wurtzite-stannite MgCu2SiS4
functional: an optimally tuned hybrid (PBE-based)
tuned short-range Fock exchange fraction α: 25.7 %
second central moment of the Wannier function used in the tuning procedure: 3.41 Å²

TaRe in Pm-3m
functional: r2SCAN
average volume per atom: 16.2 Å³/atom

YMgIn in P-62m
functional: r2SCAN+rVV10
net magnetization: 0.00 Bohr magnetons per atom

Cd5OS4 in No. 119
functional: r2SCAN+rVV10
net magnetization: 0.00 Bohr magnetons per atom

Nb4BeC2 in Cmcm, (001) surface
functional: r2SCAN
surface energy γ: 2.81 J/m^2

IrNiSi in No. 62
functional: PBEsol
bulk modulus B0: 260 GPa

Ni3Zr7 in No. 186
functional: r2SCAN
D_calc: 6.91 g/cm³
decomposition energy (negative if stable): 12 meV per atom
cohesive energy per atom: 5.64 eV/atom
N(EF): 1.06 per eV per atom

CdNaRbO2 in No. 15
functional: AFQMC on the volume (with the RPA's size correction)
bulk modulus K calculated with AFQMC: 49.6 GPa
V0 (AFQMC): 17.89 Å³/atom
AFQMC volume correction: -0.4 %

GaFe14Ti in No. 65
functional: r2SCAN
net magnetization: 2.13 Bohr magnetons per atom

Na4KCl5 in No. 166
functional: r2SCAN+rVV10
elastic shear modulus: 16 GPa
modulus of elasticity: 40 GPa

HoTiGe in P4/nmm
functional: r2SCAN
bulk modulus B0: 95 GPa

Al2Pd in No. 225, type: rutile
functional: revTPSS
energy difference (rutile type minus reference structure): 341 meV per atom